Computed values

Crystal; Case; Theory; Remark; Mean Born effective charge of La along a [e]; Mean Born effective charge of La along b [e]; Mean Born effective charge of La along c [e]; Mean Born effective charge of Al along a [e]; Mean Born effective charge of Al along b [e]; Mean Born effective charge of Al along c [e]
LaAlO3 perovskite; (001) film at +3% biaxial strain, space group Imma, pseudocubic axes a ≤ b; PBEsol on r2SCAN+rVV10 geometries; not checked against measurements; 4.49; 4.49; 4.25; 2.96; 2.96; 2.92